DFT results

Task: estimate the DD-PBE0 on HSE06 geometries result for a pair made of an interstitial F atom and a C interstitial in 4H-CSi (4H polytype, charge -2, spin 1/2, about Cs symmetry, nucleus: C with 4 Si at 1.84 to 1.90 Å, 2.64 Å from the atom with the most spin, mean of 2 alike).
Answer: isotropic ¹³C hyperfine coupling a 61.9 MHz, axial ¹³C hyperfine coupling b (A∥ = a + 2b) 4.87 MHz and net spin on the atom (in its Voronoi cell) 0.055 electrons